DFT results

With r²SCAN, we obtain for tetragonal Rh4SrSi3 (P4/mmm, tetragonal) a theoretical density of 7.29 g/cm³, an E_hull (compound itself excluded from the hull) of 28 meV/atom, a cohesive energy of 5.60 eV/atom and a density of states at the Fermi level of 0.34 per eV per atom. With AMSET without the carriers' screening of phonons (r2SCAN's bands fitted to HSE06's, with spin-orbit coupling), we obtain for MgHgSeS (P3m1) a fraction of hole scattering due to polar phonons in the pure crystal at 900 K of 96 %, an AMSET peak σS² along the most favorable axis divided by σS² along the least favorable axis at equal p-type doping and 900 K of 2.4, a p-type PF_max (AMSET, best axis, 900 K) of 11.1 μW/(cm K²), an AMSET-predicted p-type electrical conductivity at a carrier density of 10¹⁹ cm⁻³ and T = 900 K of 4 S/cm and a hole drift mobility μ computed using AMSET at a carrier density of 10¹⁹ cm⁻³ and 900 K of 2 cm2/V·s. Calculations on a (210)-oriented surface of orthorhombic InMg2BiN4 (Pmn2_1, orthorhombic) with r²SCAN yield an E_surf of 1.49 J/m^2. Calculations on monoclinic Ba5Sb2O2 (Cc, monoclinic) with r2SCAN+rVV10 yield a shear modulus of 15 GPa and a Young's modulus E of 39 GPa. With r²SCAN, we obtain for rhombohedral Ga2Zn3Se6 (R3, rhombohedral) an a-axis lattice thermal conductivity at 300 K (r2SCAN, phonon BTE) of 5.74 W m-1 K-1, a κph(300 K) parallel to b from the Peierls–Boltzmann equation at the r²SCAN level of 5.74 W m-1 K-1, a r2SCAN BTE lattice thermal conductivity along c at 300 K of 6.78 W m-1 K-1, a Λ50 at 300 K (phonon BTE, r2SCAN) of 128.6 nm, an isotropic average of the lattice thermal conductivity tensor at 300 K without isotopic disorder (phonon Boltzmann equation, r2SCAN meta-GGA) of 6.19 W m-1 K-1 and a four-phonon contribution to the total scattering rate of heat-carrying phonons at 300 K (BTE, r2SCAN) of 7.7 %. With rev-vdW-DF2, we obtain for trigonal Pr4Pb2I3 (P-3m1, trigonal) a ΔHf of -0.98 eV/atom. Calculations on a (21-31)-oriented surface of rhombohedral HfLa6O12 (R-3, rhombohedral) with r²SCAN yield an E_vac − EF of 5.40 eV. Calculations on Zr10C9 (C2/c) with r²SCAN yield a theoretical density of 6.46 g/cm³, an E_hull (compound itself excluded from the hull) of 0 meV/atom, a cohesive energy of 7.59 eV/atom and a density of states at the Fermi level of 0.22 per eV per atom.